{"compound": "antipolar orthorhombic (Pbca) HfO2 with Y on 6.25% of the cation sites, compensating vacancies on 1.56% of the O sites and uncompensated vacancies on 1.56% of the O sites", "system": "stress-free, one quasi-random Hf30Y2O62 cell", "method": "r2SCAN", "remark": "not checked against measurements", "shortest edge of the pseudocubic cell [Å]": 5.037, "middle edge of the pseudocubic cell [Å]": 5.076, "longest edge of the pseudocubic cell [Å]": 5.245}